{"formula": "KNaTeBr6", "sg": "P312, No. 149", "xc": "PET-OMat-S (machine-learned potential)", "minimum optical phonon frequency ω_min at the Γ point (imaginary modes negative) [1/cm]": 15.52}
{"formula": "AgGa2PSe2", "sg": "I-4m2, No. 119", "xc": "PET-MAD-S 1.6 (machine-learned potential)", "minimum optical phonon frequency ω_min at the Γ point (imaginary modes negative) [1/cm]": 37.06, "average κ_L at 300 K [W/(m·K)]": 2.077, "lattice contribution to the thermal conductivity normal to the c axis at 300 K [W/(m·K)]": 2.597, "isotropic average of the lattice thermal conductivity tensor at 300 K in the absence of isotopic disorder [W/(m·K)]": 2.097}
{"formula": "CaZnF5", "sg": "C2/c, No. 15", "xc": "PET-MAD-S 1.6 (machine-learned potential)", "minimum optical phonon frequency ω_min at the Γ point (imaginary modes negative) [1/cm]": 47.40}
{"formula": "VTi2SiC4", "sg": "P3m1", "case": "-1% uniaxial strain along [11-20]", "xc": "PBEsol", "minimum optical phonon frequency ω_min at the Γ point (imaginary modes negative) [1/cm]": 81.41}
{"formula": "CoNiCu2", "sg": "I-4m2, No. 119", "xc": "HSE06", "remark": "doubtful: the cells may be in different spin or electronic states, so their differences needn't come from the stated change", "minimum optical phonon frequency ω_min at the Γ point (imaginary modes negative) [1/cm]": 160.1}
{"formula": "Ni2CuZn", "sg": "C2/m, No. 12", "case": "on the lattice of Ir2CuZn", "xc": "PBEsol", "minimum optical phonon frequency ω_min at the Γ point (imaginary modes negative) [1/cm]": 106.5}
{"formula": "HgZnS2", "sg": "Pmc21", "xc": "PBEsol", "minimum optical phonon frequency ω_min at the Γ point (imaginary modes negative) [1/cm]": 26.59}
{"formula": "ordered In1.5Ga0.5NAs", "sg": "Cm, No. 8", "case": "+1% biaxial strain in the (010) plane, other dimensions held", "xc": "r2SCAN", "minimum optical phonon frequency ω_min at the Γ point (imaginary modes negative) [1/cm]": 50.83}